First-principles data

## an isolated pair of neutral Ca and Kr atoms, lowest electronic state found, relative to the separate atoms
scalar-relativistic r2SCAN results
remark: not checked against measurements
interaction energy ΔE_int at 0.6 Å: 747.6 eV
interaction energy ΔE_int at 0.7 Å: 468.7 eV
interaction energy ΔE_int at 0.8 Å: 308.6 eV
interaction energy ΔE_int at 0.9 Å: 206.5 eV
interaction energy ΔE_int at 1 Å: 138.5 eV
interaction energy ΔE_int at 1.1 Å: 95.32 eV